Task: estimate the r2SCAN meta-GGA result for 4H-SiC (P63mc) with Be on 6.25% of the C sites (3.0×10²¹ cm⁻³) (periodic array of neutral dopants, site beside 4 Si (quasi-cubic), at the undoped r2SCAN lattice, site symmetry 3m, no spin-orbit coupling) (remark: not checked against measurements; another form is close in energy, and other methods may prefer it; the valence band edge is ill-defined).
Answer: calculated band centre of the minority-spin Be p impurity band in the band gap above the VBM 0.61 eV, calculated bottom of the minority-spin Be p level in the gap above the valence band edge -0.12 eV, calculated top of the minority-spin Be p level in the gap above the valence band edge 0.91 eV, minority-spin in-gap Be p level occupation 100 % and percentage of the minority-spin Be p in-gap level residing on the Be atom 28 %

Task: estimate the PBE0-D3(BJ)//ωB97X-D3(BJ) result for the gas-phase oxidative addition Rh(CH2CHCH2)(CO) + N2H4 → Rh(CH2CHCH2)(NH2)2(CO) (remark: the same calculation in ωB97M-V missed its lab check on transition metals' reaction enthalpies; a species has a lower, rearranged form).
Answer: ΔH of reaction at 298 K -99.8 kJ/mol

Task: estimate the r2SCAN meta-GGA result for a Vac_N-C_N pair in aluminum nitride AlN (charge +1, Cs symmetry, atom: the defect's C, with 4 Al as neighbours).
Answer: Einstein wavenumber ν̃_E in the stiffest direction with the remaining atoms held fixed 824 1/cm, Einstein wavenumber along the intermediate principal axis (all other atoms fixed) 770 1/cm and ν̃_E (softest axis, all other atoms fixed) 597 1/cm

Task: estimate the r2SCAN+rVV10//rev-vdW-DF2 result for CH3OH(a) → CH3O(a) + H(a) on Ru(0001) precovered with 0.6 p-cymene/nm² (1.59 nm² cell, cymene: p-cymene) (remark: the same calculation in rev-vdW-DF2 missed its lab check on clean surfaces' barriers; the clean surface's cell may differ in width).
Answer: difference in gas-referenced transition-state energy between the covered and clean surfaces (covered − clean) 0.00 eV

Q: What does HISS + transition-state theory with r2SCAN prefactors give for O-site vacancy in amorphous quaternary In–Al–Zn–O, In:Al:Zn = 3:1:2 (mean across sites) (remark: a learned potential made the glass; not checked against measurements)?
A: The log10 of the vacancy jump rate in Hz at 100 °C, lowest-barrier jump, charge state +2 is 3.8 and the log10 of the vacancy jump rate in Hz at 250 °C, lowest-barrier jump, charge state +2 is 6.4.

Task: estimate the r2SCAN meta-GGA result for an added P atom in CoSi [P213] (having taken the site of one Si, which it pushed off).
Answer: defect relaxation volume (216-site supercell) 20.2 Å³, d_min(defect–Co) 1.96 Å and net atomic charge of the P defect atom from Bader analysis -0.40 e

Task: estimate the rev-vdW-DF2 result for adsorbed WO2Cl2 on tetragonal WSi2(112) (Si termination, 8.0 Cl/nm² preadsorbed) (1.24 nm² of surface per periodic cell) (remark: this method missed its lab check on clean surfaces; the surface itself rearranges; the layer rearranges into a higher form than its reference, and a lower one may exist; an adsorbed state may be short-lived; the layer has a lower arrangement that the search missed; may include a further rebuilding of the surface).
Answer: chemisorption or physisorption energy (negative if bound) -0.68 eV

Q: What does DFT (PBEsol) give for the band of the Si-O stretch of OH bonded to Ru and Si (mixed with the bend of CH bonded to two C and Ru; one mode per cell) at the reacting site before the step O-Ru(C5H5)* + H2O + H2O → O-Ru(OH)* + CpH + H2O (earlier: RuCp2 binds at O-H and loses Cp as CpH) on hydroxylated α-cristobalite SiO2(101) (single silanols, 4.9 OH/nm²) (cell covering 1.6 square nanometres) (remark: not checked against measurements)?
A: The IR intensity per cell with the field normal to the surface is 59 km/mol.

Task: estimate the DD-r2SCAN result for a Be_Ga-As_N pair in gallium nitride GaN (ground-state structure at each charge state q) (remark: not checked against measurements).
Answer: lowest principal elastic dipole moment at charge +1 and EF = Ev (positive sign: defect expands the lattice) -0.4 eV, middle eigenvalue of the elastic dipole tensor, charge state +1, EF at the valence band maximum (positive for lattice expansion) 14.8 eV and P1 in the +1 charge state for EF = Ev (elastic dipole principal values ordered P1 ≥ P2 ≥ P3, positive for dilatation of the crystal) 20.1 eV

Q: What does r2SCAN meta-GGA give for a Vac_In-Sn_Ga pair in indium gallium zinc oxide InGaZnO4 [#10] (ordered cation arrangement, at the In site with 6 O nearest neighbours, mean distance 2.19 Å, net magnetization 1 μB in charge state -1 and 0 μB in charge state -2) (remark: the same atoms are lower as another defect; this method missed its lab check)?
A: The double acceptor level (1-/2-) above Ev is 0.46 eV and the double acceptor level (1-/2-) below Ec is 1.34 eV.

Q: What does r2SCAN meta-GGA give for an O atom (bonded to 1 In, 1 Ga and 2 Zn; to 1 In, 1 Ga and 1 Zn without the defect; 2.96 Å from the defect) at an O vacancy holding two H (charge +2; as one H on metal and a hydroxyl; the missing O was bonded to 1 Ga and 2 Zn; nearest metals Ga at 1.9 Å, Zn at 2.0 Å, Zn at 2.5 Å, Ga at 3.3 Å and Zn at 3.4 Å) in amorphous indium gallium zinc oxide with an atomic ratio of In:Ga:Zn = 1:1:2 (remark: such values missed their lab check; a learned potential made the glass)?
A: The ¹⁷O quadrupolar coupling constant C_Q is 4.09 MHz and the quadrupolar asymmetry parameter ηQ is 0.43.

Q: What does rev-vdW-DF2 on r2SCAN+rVV10 geometries give for the reaction Al-O + NH3 → Al-NH2 + H-O of one molecule with one Al-O bond in amorphous Al3O3N (mean over 3 typical bonds) (remark: the same calculation in r2SCAN+rVV10 missed its lab check on reaction energies; a learned potential made the glass; the search is unsure in glasses with a metal; at some sites the attacked bond doesn't fully break; at some sites it includes a lasting rearrangement of the glass)?
A: The ΔEr with respect to the isolated gas molecule and the empty glass host (exothermic if < 0) is 2.49 eV.

Task: estimate the ωB97X-D3(BJ) result for a ligand-transfer intermediate in the gas-phase reaction NbI5 + Al(CH3)2Cl → NbClI4 + Al(CH3)2I (on the singlet surface, new bonds made with the old ones still present).
Answer: Nb–I distance (bond broken in the reaction) 2.88 Å, Nb-I Mayer bond order (bond broken by the reaction) 0.75, Al–Cl distance (bond broken in the reaction) 2.28 Å, Al-Cl Mayer bond order (bond broken by the reaction) 0.61, Nb–Cl distance (bond formed in the reaction) 2.60 Å and Mayer bond order of the Nb–Cl bond formed in the reaction 0.60

Task: estimate the r2SCAN meta-GGA result for an In atom (neighbours O at 2.12, 2.13, 2.15, 2.16 and 2.19 Å; H at 1.94 Å; nearest metal In at 2.98 Å; 1.94 Å from the defect) at an O vacancy holding one H (charge +1; as H on metal; the missing O was bonded to 4 In; nearest metals In at 2.1 Å, In at 2.3 Å, In at 2.5 Å, In at 2.6 Å and Ga at 3.3 Å) in amorphous In-Ga-Zn oxide (In:Ga:Zn = 4:1:1) (remark: such values missed their lab check, which had only other elements; a learned potential made the glass).
Answer: ¹¹⁵In nuclear quadrupole coupling constant (C_Q) -107 MHz and quadrupolar asymmetry parameter ηQ 0.78

Task: estimate the PBEsol ΔSCF on r2SCAN+rVV10 geometries result for a Cl atom (in Cl3Ti; bonded to Ti; accepting an H bond from O; Cl-Ti 2.29 Å; one of 2 alike) of the adsorbed product of the step O-H* + TiCl4 → O-TiCl3* + HCl on MgO with a hydroxylated (111) face carrying bridging OH at an areal density of 13.1 nm⁻² (coverage 1.09 × 10¹⁴ cm⁻²) (remark: its lab check passed, but had no case like this; the product may have lower forms).
Answer: Cl 2p3/2 BE (vs. E_vac of the adsorbate-free surface, one-point calibration to experiment) 201.11 eV

Q: What does r2SCAN ΔSCF on r2SCAN+rVV10 geometries give for an O atom (bonded to C and Si, and to Zr of the surface; accepting an H bond from O) of intact adsorbed SiMe3(OEt) on hydroxylated monoclinic ZrO2(-111) surface (4.5 bridging OH/nm²) (coverage 0.75 × 10¹⁴ cm⁻²) (remark: its lab check passed, but had no case like this; a bond of the surface opens)?
A: The O 1s BE (vs. E_vac of the adsorbate-free surface, one-point calibration to experiment) is 537.68 eV, the O 1s CLS relative to the substrate component is 3.02 eV, the initial-state component of the O 1s binding energy shift with respect to the substrate line is 1.92 eV and the final-state (screening) contribution to the O 1s binding energy shift from the substrate line is 1.10 eV.

Q: What does HSE06//r2SCAN+rVV10 give for the removal of one surface atom as SiCl4(g) on rearranged form of bare β-Si3N4(0001), after adsorbing 12.0 Cl per nm² (1.50 nm² cell) (remark: not checked against measurements; a rebuilt layer, which a real surface needn't reach; an upper bound)?
A: The removal energy at the easiest site found, with any ligands taken from the surface is 2.82 eV.

Task: estimate the HSE06 on r2SCAN+rVV10 geometries result for a monolayer of SnS-type SiGeSe2 whose upper sublayer holds Si and Se and whose lower sublayer holds Ge and Se (relaxed from a polar initial structure) (remark: not checked against measurements; another form is lower than the polar one).
Answer: calculated energy band gap 1.9 eV

Q: What does DD-r2SCAN give for a Li_i-Au_Si pair in Si (spin magnetic moments of 3 and 2 μB in charge states +1 and 0, respectively) (remark: the spin is unsure; such values missed their lab check)?
A: The relaxation energy in charge state +1, from the equilibrium geometry of charge state 0 is 0.09 eV, the mean number of phonons emitted (Huang–Rhys factor) on relaxing in charge state +1 from the charge 0 geometry is 3.6, the 1D effective phonon energy ħΩ, charge +1, +1/0 CCD is 25 meV, the relaxation energy in charge state 0, from the equilibrium geometry of charge state +1 is 0.09 eV, the mean number of phonons emitted (Huang–Rhys factor) on relaxing in charge state 0 from the charge +1 geometry is 3.6 and the 1D effective phonon energy ħΩ, charge 0, +1/0 CCD is 25 meV.

Q: What does G0W0@ωB97X-D3(BJ)//ωB97X-D3(BJ) give for gaseous AuMe(NH3) (name: ammine(methyl)gold) (remark: not checked against measurements)?
A: The binding energy of occupied level 1 counted down from the HOMO, degenerate levels counted once is 8.3 eV, the binding energy of occupied level 2 counted down from the HOMO, degenerate levels counted once is 9.8 eV, the binding energy of occupied level 3 counted down from the HOMO, degenerate levels counted once is 10.3 eV, the binding energy of occupied level 4 counted down from the HOMO, degenerate levels counted once is 12.9 eV, the binding energy of occupied level 5 counted down from the HOMO, degenerate levels counted once is 14.5 eV and the binding energy of occupied level 6 counted down from the HOMO, degenerate levels counted once is 18.4 eV.

Q: What does CCSD(T)//ωB97X-D3(BJ) give for the gas-phase dissociative ionization e⁻ + Htriaz → (CH3)2CHNN + NHiPr⁺ (rearranged) + 2 e⁻ (parent molecule: 1,3-diisopropyltriazene)?
A: The thermochemical threshold at 0 K is 6.86 eV.

Q: What does PBEsol on HSE06 geometries give for S on Si's site in 4H-SiC [P63mc] (4H polytype, charge -1, spin 1/2, on the quasi-cubic site of Si, about Cs symmetry, nucleus: S with 3 C at 1.87 to 1.92 Å, part of the defect, 1.91 Å from the atom with the most spin)?
A: The ³³S nuclear quadrupole coupling constant is 43.4 MHz and the atomic spin population (Voronoi partitioning) is 0.148 electrons.

Q: What does HSE06 ΔSCF on r2SCAN+rVV10 geometries give for an Al atom (in C2H6Al; bonded to 2 C, and to 2 O of the surface) of the adsorbed product of the step O-H* + AlMe3 → O-AlMe2* + CH4 on hydroxylated wurtzite ZnO(10-10) (OH_t 3.0 nm⁻², OH_br 3.0 nm⁻², H2O 3.0 nm⁻²) (coverage 0.75 × 10¹⁴ cm⁻²) (remark: not checked against measurements; the product may have lower forms)?
A: The XPS chemical shift of Al 2p3/2 with respect to Al bound to 3 C in gaseous trimethylaluminium is -1.68 eV.

Task: estimate the r2SCAN on HSE06 geometries result for a Sn_Hf-Lu_Hf pair in m-HfO2 (charge 0, spin 1/2, about C1 symmetry, nucleus: O with 3 Hf at 2.15 to 2.21 Å and 1 O at 2.24 Å, with the most spin) (remark: in a test radical the isotropic part was over 25% off the all-electron value).
Answer: a_iso(¹⁷O) -82.3 MHz and uniaxial hyperfine constant b of the oxygen-17 nucleus (A∥ = a + 2b) -83.7 MHz

Task: estimate the r2SCAN meta-GGA result for mode I cleavage on (100) in Si2N2O [#36] (sinoite, axes c < b < a, both surfaces O-terminated, the cut passing through an atomic plane whose atoms go partly to each side) (remark: this cut was chosen for its relaxed work, and a flat one may break fewer bonds).
Answer: maximum local magnetic moment at a rigid opening of 2.6 Å 0.32 μ_B, maximum local magnetic moment at a rigid opening of 3.6 Å 0.37 μ_B and max. atomic magnetic moment (rigid cleavage, fully separated) 0.38 μ_B

Q: What does r2SCAN+rVV10 give for a bilayer of H-MoSeTe (Se-Mo-Te from the bottom) in AbA CbC stacking (stacking listed bottom to top, anions in uppercase)?
A: The interlayer gap Δz between the interfacial atomic planes is 3.502 Å, the interlayer shear mode (SM) frequency for rigid layers is 10.6 1/cm and the rigid-layer breathing mode frequency is 24.1 1/cm.

Task: estimate the ωB97X-D3(BJ) result for the gas-phase protolysis Ni(CH2CHCH2)Cp + (CH3)3CNH2 → Ni((CH3)3CNH)Cp + CH3CHCH2.
Answer: Ni-N distance (new bond, first product) 1.80 Å, Ni–N Mayer bond order in the first product (new bond) 1.03, Hirshfeld charge of Ni in the first product 0.24 e, newly formed H–C bond distance in product 2 1.10 Å and H–C Mayer bond order in the second product (new bond) 0.96

Q: What does LAK ΔSCF on r2SCAN geometries give for a Zn atom (with a share of the trapped electrons; neighbours O at 2.02, 2.02 and 2.04 Å; nearest metal In at 2.75 Å; 1.69 Å from the defect) at an O vacancy (charge 0; the missing O was bonded to 3 In and 1 Zn; nearest metals Zn at 1.7 Å, In at 2.0 Å, In at 2.2 Å, In at 2.8 Å and Zn at 3.0 Å) in amorphous In-Ga-Zn oxide (In:Ga:Zn = 5:1:3) (remark: not checked against measurements; a learned potential made the glass; it may ionize in a larger cell)?
A: The Zn 2p core-level binding energy shift relative to the Zn average in the defect-free film is -0.25 eV.

Task: estimate the r2SCAN on PBEsol geometries result for randomly placed Lu atoms on Si sites in LuSi [Cmcm] (6.2 per 100 lattice sites, or 12% of the Si sites) (remark: many defects may have changed form on relaxing; a cell changed shape, which a film might not allow).
Answer: DOS at EF 0.53 states/(eV atom)

Q: What does r2SCAN+rVV10 give for a surface Si atom (bonded to 2 Si and 4 Ti, and to Se of the adsorbate; level with the adsorbate-free surface's top heavy atom) beside reacted H2Se (split into HSe (on Si and Ti) and H (on Si and Ti)) on TiSi2(001) (Strukturbericht C54, clean surface) (coverage 0.64 × 10¹⁴ cm⁻²) (remark: the thin slab distorts; the surface is metastable, as it has a lower form; other products may be lower)?
A: The minimum Si–Si bond length is 2.54 Å, the largest bonded Si–Si distance is 2.55 Å, the d_min(Si–Ti) is 2.61 Å, the longest Si–Ti bond is 2.95 Å and the surface–adsorbate Si–Se bond length is 2.52 Å.

Task: estimate the transition-state theory on r2SCAN+rVV10 result for a single Co adatom on Cu(110) under 3% of biaxial tension (remark: not checked against measurements; the adatom is metastable, as it's lower once it enters or rearranges the surface).
Answer: site-to-site jump frequency per path along the second-easiest direction at 25 °C 4.3e-12 s⁻¹, site-to-site jump frequency per path along the second-easiest direction at 100 °C 2.7e-07 s⁻¹, site-to-site jump frequency per path along the second-easiest direction at 250 °C 0.077 s⁻¹ and site-to-site jump frequency per path along the second-easiest direction at 400 °C 82 s⁻¹

Q: What does ωB97M-V with measured sublimation enthalpies give for the reaction Ir(EtCp)(chd)(g) + 39/2 O3(g) → Ir(s) + C6H6(g) + 7 CO2(g) + 39/2 O2(g) + 11/2 H2O(g) (chd: 1,3-cyclohexadiene) (remark: this method missed its lab check)?
A: The reaction enthalpy ΔH at T = 298 K is -79.51 eV.